{"compound": "Ir1 Pt1 Ru4 W2", "space_group": "No. 5", "system": "C2 configuration", "method": "HSE06", "near-Fermi-level density of states (DOS, window half-width ≈ 0.4 eV) [states/eV per atom]": 0.319}
{"compound": "Mg8Pt4Pd2ZnIn", "space_group": "P2/m", "method": "HSE06", "near-Fermi-level density of states (DOS, window half-width ≈ 0.4 eV) [states/eV per atom]": 0.272}
{"compound": "B1 C1 Os2", "space_group": "No. 187", "method": "EV93", "remark": "doubtful: the average over energy may be far from the value at the Fermi level itself, and can even change the other way", "near-Fermi-level density of states (DOS, window half-width ≈ 0.4 eV) [states/eV per atom]": 0.360}
{"compound": "Co1 Ir2 Pt1", "space_group": "No. 99", "system": "++−− spin pattern", "method": "WC", "near-Fermi-level density of states (DOS, window half-width ≈ 0.4 eV) [states/eV per atom]": 1.253, "maximum local spin moment [μ_B]": 1.300}
{"compound": "Ag2 Ga2 La3 Ni1 Sn1", "space_group": "No. 8", "method": "PBEsol", "near-Fermi-level density of states (DOS, window half-width ≈ 0.4 eV) [states/eV per atom]": 0.680, "energy relative to the Amm2 ordering [meV per atom]": 3.710}
{"compound": "Cu1 In1 Se2", "space_group": "No. 12", "system": "ordered P2/m structure with 50% unlike-atom pairs", "method": "PBEsol", "near-Fermi-level density of states (DOS, window half-width ≈ 0.4 eV) [states/eV per atom]": 0.439, "energy relative to the R-3m ordering [meV per atom]": 0.000}
{"compound": "As1 La1 Sb1", "space_group": "No. 129", "method": "mBEEF", "near-Fermi-level density of states (DOS, window half-width ≈ 0.4 eV) [states/eV per atom]": 0.653}
{"compound": "Co3 Ir1 Ni1", "space_group": "No. 44", "system": "(010) in-plane biaxial strain of -2%", "method": "SOGGA", "near-Fermi-level density of states (DOS, window half-width ≈ 0.4 eV) [states/eV per atom]": 1.304, "maximum local spin moment [μ_B]": 1.622}
{"compound": "WAl12", "space_group": "Im-3", "method": "LDA", "near-Fermi-level density of states (DOS, window half-width ≈ 0.4 eV) [states/eV per atom]": 0.342}
{"compound": "Co2 Pt5 Zr1", "space_group": "No. 139", "system": "FM state", "method": "PBEsol", "near-Fermi-level density of states (DOS, window half-width ≈ 0.4 eV) [states/eV per atom]": 0.926, "spin polarization ratio near the Fermi energy [%]": -47.14, "maximum local spin moment [μ_B]": 1.929}
{"compound": "Cr2OTeCl2", "space_group": "Pmmn", "system": "at 1 GPa", "method": "PBEsol", "near-Fermi-level density of states (DOS, window half-width ≈ 0.4 eV) [states/eV per atom]": 0.480, "spin polarization ratio near the Fermi energy [%]": 88.49, "maximum local spin moment [μ_B]": 3.802}
{"compound": "Nb3 Ta8", "space_group": "No. 12", "system": "biaxially strained by -3% in the (001) plane, cell otherwise fixed", "method": "r2SCAN", "near-Fermi-level density of states (DOS, window half-width ≈ 0.4 eV) [states/eV per atom]": 1.225, "energy difference ΔE with respect to the unstrained lattice [meV per atom]": 48.21, "average in-plane stress (tensile positive) [GPa]": -15.00}
{"compound": "Pt3 Se7 Te1 Zr1", "space_group": "No. 156", "method": "mBEEF", "near-Fermi-level density of states (DOS, window half-width ≈ 0.4 eV) [states/eV per atom]": 0.189}
{"compound": "Nb1 Pt2 S8 Sn1", "space_group": "No. 12", "method": "rev-vdW-DF2", "near-Fermi-level density of states (DOS, window half-width ≈ 0.4 eV) [states/eV per atom]": 0.219}
{"compound": "Nb5B6", "space_group": "Cmmm", "system": "+1% biaxial strain in the (001) plane", "method": "PBEsol", "near-Fermi-level density of states (DOS, window half-width ≈ 0.4 eV) [states/eV per atom]": 0.286, "energy difference ΔE with respect to the unstrained lattice [meV per atom]": 3.692, "average in-plane stress (tensile positive) [GPa]": 5.655}
{"compound": "ordered Si1.5Ge0.5C", "space_group": "No. 8", "system": "(001) in-plane biaxial strain of -1.5%", "method": "LDA", "near-Fermi-level density of states (DOS, window half-width ≈ 0.4 eV) [states/eV per atom]": 0.137, "energy difference ΔE with respect to the unstrained lattice [meV per atom]": 5.391, "average in-plane stress (tensile positive) [GPa]": -4.373}